Computed values

RPBE on rescaled r2SCAN geometries run on cubic Al3Sc (space group Pm-3m, cubic), S at an interstitial site (S_i), H2S and H2 partial pressures of 1 bar each, compound formation neglected (remark: not checked against measurements) finished: log10 of the sulfur solubility (atoms per host atom) at 100 °C = -33.7, log10 of the sulfur solubility (atoms per host atom) at 400 °C = -19.5, log10 of the sulfur solubility (atoms per host atom) at 800 °C = -12.7
RPBE//r2SCAN+rVV10 run on amorphous SiO2 with an OH coverage of 4.1 nm⁻², etch step (*O)3SiF + HCl(g) → (*O)2SiClF + *OH (HCl breaking the Si-O back bond), Si site, starting bonds (Å): F 1.59, O 1.60, O 1.63, O 1.63, cell 1.45 nm² (remark: not checked against measurements; one patch of a glass that a learned potential made; one site of one small amorphous model; the reference surface relaxed to a lower form; the surface is metastable, as it has a lower form) finished: reactant adsorption energy before reaction (negative means binding) = -0.02 eV, reaction energy from the separated reactants to the product = -0.04 eV, product energy relative to the isolated reactants, at the most favourable site found = -0.79 eV
RPBE ΔSCF on r2SCAN+rVV10 geometries run on Mo(110) slab with a p(2×1) array of O adatoms in threefold-coordinated hollows (½ monolayer), N atom (in H6NSi3; bonded to 3 Si) of reacted trisilylamine (split into H6NSi3 (on Mo and O) and 3 × H (on Mo)), adsorbed at an areal density of 0.89/nm² (remark: not checked against measurements; other products may be lower) finished: nitrogen 1s core-electron binding energy shift (ΔCEBE) from N bonded to 3 Si in gaseous SiH3(NSi2H6), after addition of the work function of the surface without adsorbate = -1.25 eV
r2SCAN run on Si substituting for Al at the coincidence interface of Al3Sc(111) with Ti(0001), one solute atom per 0.87 nm², matched at 1:4 surface cells, rotated by 0°, Ti strained by -1.6% and -1.6% (remark: not checked against measurements; an idealized interface, with no sites tried inside the Ti; a lower structure may exist; a lower, rearranged form isn't counted; the conductor would break within itself first) finished: free-surface segregation energy from a substitutional site in bulk Al3Sc (negative if bound) (solute on the Ti fracture surface) = 0.48 eV
DD-RSH-CAM run on B20 RuSi, F-on-Si substitution (F_Si) (remark: an unsure finite-size correction; spin-orbit coupling matters here, and is left out; a charge may not be stable; this method missed its lab check) finished: donor level (+/0) above Ev = 0.15 eV, donor level (+/0) below Ec = 0.31 eV, acceptor level (0/-) above Ev = 0.17 eV, acceptor level (0/-) below Ec = 0.29 eV
transition-state theory on HSE06-D3(BJ)//r2SCAN+rVV10 run on Ge(001)-(2×1):H surface, apart from the reacting sites, reaction SiHCl3(g) → SiHCl2* + Cl* (dissociative adsorption; SiHCl2 goes to the Ge atom and Cl to the Si atom) at the two atoms of one dimer (bare Ge and bare Si), A = 2.56 nm² per surface cell (remark: r2SCAN+rVV10 missed its lab check on barriers) finished: log10 of the number of barrier crossings per second per free site from the gas at 1 Torr, 300 °C = 2.9, log10 of the number of barrier crossings per second per free site from the gas at 1 Torr, 400 °C = 2.6, log10 of the number of barrier crossings per second per free site from the gas at 1 Torr, 500 °C = 2.4, log10 k (s⁻¹) for barrier crossing from the adsorbed state, 300 °C = 8.9, log10 k (s⁻¹) for barrier crossing from the adsorbed state, 400 °C = 9.3, log10 k (s⁻¹) for barrier crossing from the adsorbed state, 500 °C = 9.6
DD-PBE0 on HSE06 geometries run on zinc blende InP, P vacancy (V_P), charge 0, spin 1/2, about D2d symmetry, nucleus: In with 3 P at 2.57 to 2.65 Å, with the most spin, mean of 4 alike (remark: this charge is never the stable one; a mean over unlike nuclei or directions) finished: spin density integrated over the atom's Voronoi cell = 0.119 electrons
HSE06 run on tetragonal HfSiO4 (space group I4_1/amd, tetragonal), Hf vacancy (V_Hf), charge +1, spin 1/2, about C1 symmetry, nucleus: O with 1 Si at 1.60 Å and 2 Hf at 2.14 to 2.29 Å, 2.76 Å from the atom with the most spin (remark: the state is in doubt) finished: ¹⁷O A-tensor eigenvalue of smallest magnitude = 2.94 MHz, intermediate-magnitude principal value of the ¹⁷O hyperfine tensor = 3.09 MHz, principal component of A(¹⁷O) with the largest absolute value = -11.1 MHz, core-polarization contribution to the ¹⁷O isotropic hyperfine coupling constant = 3.70 MHz
PBEsol run on tetragonal (P42/nmc) HfO2 with Tb on 12.5% of the cation sites and compensating vacancies on 3.12% of the O sites, stress-free, one quasi-random Hf28Tb4O62 cell (remark: not checked against measurements; the tetragonal cell is distorted, and is tetragonal only on average) finished: shortest pseudocubic lattice parameter = 5.106 Å, intermediate pseudo-cubic cell parameter = 5.108 Å, maximum pseudocubic lattice parameter = 5.127 Å
r2SCAN+rVV10 run on N2O on hydroxylated monoclinic ZrO2(-111) with 4.5 bridging OH per nm², intact molecule, surface coverage 0.75 nm^-2 finished: surface distortion energy = 0.02 eV, distortion energy of the adsorbate, E_dist,ads = 0.01 eV, E_int between the deformed adsorbate and surface = -0.51 eV, Ec^nl contribution to E_ads = -0.18 eV, change in zero-point vibrational energy on adsorption = 0.03 eV, highest harmonic wavenumber of the adsorbate = 2359 cm⁻¹
HSE06 run on As DB (backed by 2 Ga + 1 In) near the Al2O3/In0.5Ga0.5As(110) interface, interface 2: lower (110) face of In0.5Ga0.5As abutting Al2O3, 1.0 Å into In0.5Ga0.5As (remark: one site in one model; one charge is only metastable; this method failed its lab check on Si and SiC) finished: (0/-1) charge transition level above the VBM of In0.5Ga0.5As = -0.12 eV
harmonic transition-state theory on optB88-vdW//rev-vdW-DF2 run on the reaction Rh(acac)(CO)2* → Rh(CH3C(O)CC(CH3)O)(CO)2* + H* on Al/Rh-terminated RhAl(110), acac: acetylacetonate (remark: the same calculation in rev-vdW-DF2 missed its lab check on barriers; further bonds break past the saddle) finished: log10 of the rate constant of the forward reaction in s⁻¹ at 200 °C = 12.3, log10 of the rate constant of the forward reaction in s⁻¹ at 300 °C = 12.6, log10 of the rate constant of the forward reaction in s⁻¹ at 400 °C = 12.9, base-10 logarithm of the per-site reverse rate constant in s⁻¹ at 300 °C and unit coverages = 6.7, log₁₀ of the surface reaction probability per collision from the gas phase at 300 °C = 0.0
r2SCAN run on 4H-SiC (space group P63mc), As on Si's site next to a vacancy of C, 4H polytype, charge -1, on the C site with 4 Si at 1.89 Å and the Si site with 4 C at 1.89 to 1.90 Å, atom: C with 3 Si at 1.87 to 1.89 Å and 1 As at 1.99 Å, 2.0 Å from the defect (remark: the vacancy's electrons may be shared out unevenly) finished: ground-state q_Bader(C) = -2.30 e, Bader charge difference Δq of C (defective minus pristine crystal) = 0.43 e
LC-ωPBE-D3(BJ)/SMD//B3LYP-D4 run on Si-O bond-breaking step in wet etching of low-k OSG (modeled by the Si(CH3)2(OH)-OSiH3 cluster) by aqueous F⁻, 3 extra explicit H2O, [etchant] = 1 M, associative pathway (remark: this method missed its lab check; the change with temperature is unreliable) finished: log₁₀(k_TST/s⁻¹) per bond (80 °C, [etchant] = 1 M) = -2.0
LDA run on polar orthorhombic ZrO2 (space group 29) with cation-site Ga at 6.25% and compensating O vacancies on 1.56% of the O sublattice, (111) film with εxx = εyy = -1% in the film plane, one quasirandom Zr30Ga2O63 supercell, monodomain, index 1 for the long axis, index 3 for the polarization direction relative to fluorite (remark: not checked against measurements; the polar phase is strongly distorted) finished: elastic constant C44 = 38 GPa, elastic constant C55 = 55 GPa, elastic constant C66 = 57 GPa
r2SCAN + defect scattering theory run on tetragonal Al3Zr (space group I4/mmm, tetragonal), Si-on-Al substitution (Si_Al), Al 4c site, D0_23 structure (remark: not checked against measurements) finished: Δρ0,avg/c in the dilute limit = 1.68 μΩ cm per at.%, residual resistivity increase per at.% of defects along [100], dilute limit = 1.01 μΩ cm per at.%, dilute-limit defect resistivity per at.% for current along c = 3.02 μΩ cm per at.%